First-principles data

r²SCAN gives Tb2BiO2 [#139] a nearest-neighbour Tb–O distance of 2.24 Å and a nearest-neighbour Tb–Bi distance of 3.56 Å.

r²SCAN+U predicts that CuMg2F6 [#136] has a nearest-neighbour Cu–F distance of 1.94 Å and a nearest-neighbour Mg–F distance of 1.94 Å.

r²SCAN predicts that CaY2Mg [P4/mmm] has a nearest-neighbour Y–Mg distance of 3.24 Å and a shortest Ca–Ca distance of 3.79 Å.

r²SCAN+rVV10 predicts that Li(NH3)2Cl [#15] has a nearest-neighbour N–H distance of 1.01 Å, a nearest-neighbour Li–N distance of 2.06 Å and a nearest-neighbour Li–Cl distance of 2.38 Å.

r²SCAN predicts that YCo5Ga7 [#44] has a shortest Co–Co distance of 2.41 Å, a nearest-neighbour Co–Ga distance of 2.44 Å, a shortest Ga–Ga distance of 2.62 Å and a nearest-neighbour Y–Ga distance of 2.87 Å.

r²SCAN predicts that LaCoNi [#187] has a nearest-neighbour Co–Ni distance of 2.34 Å and a nearest-neighbour La–Co distance of 3.11 Å.

r²SCAN gives Li3MnPu2Se6 [#12] a nearest-neighbour Mn–Se distance of 2.74 Å, a nearest-neighbour Li–Se distance of 2.78 Å and a nearest-neighbour Pu–Se distance of 2.86 Å.

r²SCAN gives LiTlTiO3 [#63] a nearest-neighbour Ti–O distance of 1.77 Å, a nearest-neighbour Li–O distance of 2.11 Å and a nearest-neighbour Tl–O distance of 2.76 Å.

r²SCAN+U gives Cu3GeBr2F6 [#12] a nearest-neighbour Ge–F distance of 1.80 Å, a nearest-neighbour Cu–F distance of 2.18 Å and a nearest-neighbour Cu–Br distance of 2.34 Å.

r²SCAN+rVV10 gives Ba2PdP2 [#12] a shortest P–P distance of 2.25 Å, a nearest-neighbour Pd–P distance of 2.42 Å and a nearest-neighbour Ba–P distance of 3.23 Å.

r²SCAN predicts that Sc8MnZn2 [#12] has a nearest-neighbour Sc–Zn distance of 2.66 Å and a nearest-neighbour Sc–Mn distance of 2.77 Å.

r²SCAN gives BaAg2SiO4 [#23] a nearest-neighbour Si–O distance of 1.65 Å, a nearest-neighbour Ag–O distance of 2.26 Å and a nearest-neighbour Ba–O distance of 2.85 Å.

r²SCAN gives MnCu2Au2 [#12] a nearest-neighbour Cu–Au distance of 2.67 Å and a nearest-neighbour Mn–Au distance of 2.69 Å.

r²SCAN gives CrCoIr2 [#63] a nearest-neighbour Co–Ir distance of 2.59 Å and a nearest-neighbour Cr–Ir distance of 2.61 Å.

r²SCAN predicts that BaNiC2 [#38] has a shortest C–C distance of 1.32 Å, a nearest-neighbour Ni–C distance of 2.01 Å and a nearest-neighbour Ba–C distance of 2.97 Å.

r²SCAN gives NbNi2Pd [Pmmn] a nearest-neighbour Ni–Pd distance of 2.58 Å and a nearest-neighbour Nb–Ni distance of 2.60 Å.